With HSE06, we obtain for RuFeK2S6 (R3m, #160) (remark: doubtful: it includes the strain energy of another functional's geometry) an energy of mixing ΔE_mix (reference states: KRuS3 and KFeS3, both in space group R-3m) of -0.952 meV per atom.
With SevenNet-l3i5 (machine-learned potential), we obtain for a neutral Co_Sn center in SnCoFe2N (P4/mmm, #123) (pure-element reservoirs, 30-atom supercell) an E_f of -0.21 eV.
Calculations on MgRh3Zn2O8 (R-3m) with r2SCAN+D3(BJ)+SOC yield a DOS near E_F (about ±0.4 eV) of 0.451 states/eV per atom.
With HSE06, we obtain for Ga3CuAs2Te2 (P-4m2, #115) a mean atomic volume of 25.0 Å³/atom.
With PBEsol, we obtain for MnInScSe3 (Cmcm, #63) (remark: not the ground state) a mean atomic volume of 22.5 Å³/atom.
With HSE06, we obtain for a neutral Vac_C center (next to 6 Ta) in Ta2HfV2C5 (R3m, #160) (40-atom supercell) a DOS near E_F (about ±0.4 eV) of 0.267 states/eV per atom.
With PBEsol, we obtain for a neutral Eu_Zn center in ZnEu (P4/mmm, #123) (32-atom supercell) a mean outward NN displacement Δr around the defect of 0.156 Å and a maximum atomic displacement in the host lattice of 0.163 Å.
Calculations on a neutral Al vacancy (12-fold site) in Hf3CrAl2C2 (P3m1) (32-atom cell, from the pure elements) with r2SCAN yield an E_f of 2.99 eV.
With PBEsol, we obtain for the (110) surface of Ir5CoAl4 (P4/mmm) (6.3 Å film) a DOS near E_F (about ±0.2 eV) of 0.771 states/eV per atom, a spin polarization near E_F of -19.35 % and a maximum site-projected spin moment of 2.003 Bohr magnetons.
Calculations on the Au3Pt(100) surface (I4/mmm, #139) (6.2-Å-thick slab) with r2SCAN yield a surface energy per unit area of 1.34 J/m².
With HSE03+SOC, we obtain for the Mg2BaGe2(100) surface (I4/mmm, #139) (6.9-Å-thick slab) (remark: doubtful: it includes the strain energy of another functional's geometry) a surface energy per unit area of 0.93 J/m².
With SevenNet-l3i5 (machine-learned potential), we obtain for ordered Mg2Hf0.5Zr0.5FeRh4 (I4/mmm, #139) a G_VRH of 44.06 GPa, a modulus of elasticity (Hill average) of 119.9 GPa, a highest Gamma-point phonon wavenumber of the calculated cell of 340.0 1/cm, an energy of mixing ΔE_mix (reference states: Mg2ZrFeRh4 and Mg2HfFeRh4, both in space group P4/mmm) of 0.448 meV per atom, a Poisson's ratio (Voigt–Reuss–Hill average) of 0.361 and a polycrystalline longitudinal sound velocity of 4.813 km s⁻¹.
With SevenNet-0 (machine-learned potential), we obtain for a neutral Se_S center (site 1 of 3) in ordered HfS0.75Se0.75Te0.5 (P1, #1) (pure-element reservoirs, 24-atom supercell) (remark: doubtful: it includes the strain energy of another functional's geometry) an E_f of 0.28 eV.
With MACE-MPA-0 (machine-learned potential), we obtain for NaZnCdInS4 (Cm) a mean atomic volume of 25.1 Å³/atom.
Calculations on Mg substituting for Zn in LiNbO3-type ZnTiO3 (R3c) (1 in 8) with r2SCAN yield a substitutional energy of -2.95 eV.
With HSE06, we obtain for a Si_P center (site 5 of 5) in AlGa5P5As (P1, #1) (1 of 10 replaced) a calculated largest E_g near the Fermi energy of 0.726 eV and a calculated occupied-unoccupied gap of 0.000 eV.